Calculated properties

[r2SCAN+D3(BJ)] NaBaSF (P4/nmm): ε(0) = 10.2
[PBEsol] Ga3BP4 (R3m) (remark: doubtful): ε(0) = 12.2